Ir2MnTe6, film, in (010) orientation,, thickness: approx. 8 Å, indexing: ordered cell, substitution: Ru for outermost Ir
functional: DFT-r2SCAN
density of states N(E) averaged over approximately EF ± 0.2 eV: 0.493 states/eV per atom
spin polarisation near the Fermi level: 7.82 %
highest spin moment of any atom: 3.632 Bohr magnetons

NbMoN [P4/nmm], (101) surface, 11.4 Å film
functional: MVS
density of states N(E) averaged over approximately EF ± 0.2 eV: 0.458 states/eV per atom

Co4PtNi8(100) [C2/m], 7.8 Å thick
functional: DFT-PBEsol
density of states N(E) averaged over approximately EF ± 0.2 eV: 1.345 states/eV per atom
spin polarisation near the Fermi level: -70.07 %
highest spin moment of any atom: 1.971 Bohr magnetons

BaMn2Ge2(101) [I4/mmm], 7.7 Å thick
functional: DFT-HSE06
density of states N(E) averaged over approximately EF ± 0.2 eV: 0.321 states/eV per atom
spin polarisation near the Fermi level: 37.57 %
highest spin moment of any atom: 3.627 Bohr magnetons

211 MAX phase Ta2AlC(10-10), 8.0 Å thick
functional: DFT-HSE06
density of states N(E) averaged over approximately EF ± 0.2 eV: 0.400 states/eV per atom

Hf2Au3(110) [I4/mmm], 9.8 Å thick
functional: HISS
density of states N(E) averaged over approximately EF ± 0.2 eV: 0.290 states/eV per atom

Ir4Co5 [I4/mmm]
functional: HISS
density of states N(E) averaged over approximately EF ± 0.2 eV: 0.411 states/eV per atom
spin polarisation near the Fermi level: 2.96 %
highest spin moment of any atom: 2.251 Bohr magnetons

Ti2Mn3Si(10-10) [P6_3/mmc], 8.2 Å thick
functional: DFT-PBEsol
density of states N(E) averaged over approximately EF ± 0.2 eV: 1.122 states/eV per atom
spin polarisation near the Fermi level: 8.73 %
highest spin moment of any atom: 3.151 Bohr magnetons

Sc4Pd2AuGa(10-10) [R-3m], 4.0 Å thick
functional: DFT-PBEsol
density of states N(E) averaged over approximately EF ± 0.2 eV: 1.022 states/eV per atom

ScZrRuIr(110) [F-43m], 11.4 Å thick
functional: optB88-vdW
density of states N(E) averaged over approximately EF ± 0.2 eV: 0.721 states/eV per atom

MoCo3Al2(110) [P4/mmm], 3.9 Å thick
functional: PBEsol+SOC
density of states N(E) averaged over approximately EF ± 0.2 eV: 1.220 states/eV per atom
largest orbital moment magnitude on any atom: 0.098 Bohr magnetons

Co2Pd2Ni5(100) [C2/m], 5.1 Å thick
functional: DFT-PBEsol
density of states N(E) averaged over approximately EF ± 0.2 eV: 1.656 states/eV per atom
spin polarisation near the Fermi level: -79.51 %
highest spin moment of any atom: 2.092 Bohr magnetons

Fe3RhPd2(100) [Cmmm], 3.8 Å thick
functional: DFT-r2SCAN
density of states N(E) averaged over approximately EF ± 0.2 eV: 0.908 states/eV per atom
spin polarisation near the Fermi level: -68.46 %
highest spin moment of any atom: 3.316 Bohr magnetons

dysprosium monosulfide(110) [Fm-3m], 7.8 Å thick
functional: DFT-PBEsol
remark: not the ground state; doubtful: the run may have ended in a false, metastable or unconverged electronic or spin state
density of states N(E) averaged over approximately EF ± 0.2 eV: 3.166 states/eV per atom
spin polarisation near the Fermi level: -89.42 %

Pt2NiZn [I4/mmm], (100) surface, 3.9 Å film
functional: r2SCAN+SOC
density of states N(E) averaged over approximately EF ± 0.2 eV: 0.849 states/eV per atom
highest spin moment of any atom: 0.917 Bohr magnetons
largest orbital moment magnitude on any atom: 0.071 Bohr magnetons

SrY4Rh5(110) [P4/mmm], 4.8 Å thick
functional: DFT-PBEsol
remark: doubtful
density of states N(E) averaged over approximately EF ± 0.2 eV: 0.598 states/eV per atom

Hf2ZrTaSi2 [Fmm2], (110) surface, 4.5 Å film
functional: DFT-r2SCAN
density of states N(E) averaged over approximately EF ± 0.2 eV: 0.894 states/eV per atom

ScAuSi [P-6m2], (11-20) surface, 4.2 Å film
functional: r2SCAN+rVV10
density of states N(E) averaged over approximately EF ± 0.2 eV: 0.732 states/eV per atom

Nb6Mo5Ge(001) [Immm], 6.8 Å thick
functional: HSE03
density of states N(E) averaged over approximately EF ± 0.2 eV: 0.947 states/eV per atom

Y4AgZn(110) [P4/mmm], 5.0 Å thick
functional: DFT-HSE06
density of states N(E) averaged over approximately EF ± 0.2 eV: 0.841 states/eV per atom

TaPdTe2 [P2_1/c], two-dimensional (2D) nanosheet, 1L nanosheet
functional: r2SCAN+D3(BJ)
density of states N(E) averaged over approximately EF ± 0.2 eV: 0.437 states/eV per atom

HfPdCu [I4mm]
functional: DFT-PBEsol
density of states N(E) averaged over approximately EF ± 0.2 eV: 0.397 states/eV per atom
average band velocity magnitude at EF: 4.937 10⁵ m/s

Hf6ZnSn2, film, in (10-10) orientation,, thickness: approx. 13 Å, indexing: ordered cell, substitution: In for outermost Sn
functional: DFT (LDA)
remark: doubtful: the average over energy may be far from the value at the Fermi level itself, and can even change the other way
density of states N(E) averaged over approximately EF ± 0.2 eV: 1.247 states/eV per atom

Ca3Sn [P63/mmc], (10-10) surface, 12.3 Å film
functional: r2SCAN+SOC
density of states N(E) averaged over approximately EF ± 0.2 eV: 0.397 states/eV per atom